First-principles data

Crystal & System & Method & Remark & log10 of the reverse rate constant in s⁻¹ at 250 °C & Decadic logarithm of the reaction probability per incident molecule at 250 °C \\
\hline
clean TiN (100) facet & reaction [CHO2]* + Mo(CO)6 → [CHO2]Mo(CO)5* + CO at a full inhibitor layer of HCOOH (bound by HCOOH → CHO2* + ½ H2; 5.6 per nm²), less one molecule per cell,, 1.78 nm² cell, gas at 10 Pa & transition-state theory on r2SCAN+rVV10 & not checked against measurements; from a constrained structure, not a true saddle; with estimated vibrations & 8.4 & -12.6 \\